Formula & Symmetry & System & Theory & E_f [eV] \\
\hline
LaAgO2 & R-3m, #166 & neutral oxygen vacancy (V_O), 28-atom cell, from the pure elements & SevenNet-l3i5 (machine-learned potential) & 3.95 \\